First-principles data

Within r²SCAN+rVV10//rev-vdW-DF2, CH<sub>3</sub>CH(CH<sub>3</sub>)NC(CH<sub>3</sub>)NC(CH<sub>2</sub>)CH<sub>2</sub> on Cu(111) (remark: the same calculation in rev-vdW-DF2 missed its lab check) is found to have a formation energy (against CH4(g), NH3(g) and H2(g)) of 7.94 eV. H⁻ production by DEA to gas-phase MoH<sub>2</sub>Cl<sub>3</sub> with MoHCl<sub>3</sub> as the neutral fragment was studied in ωB97M-V//ωB97X-D3(BJ) (remark: not checked against measurements), where its thermochemical threshold energy at 0 K equals 1.11 eV.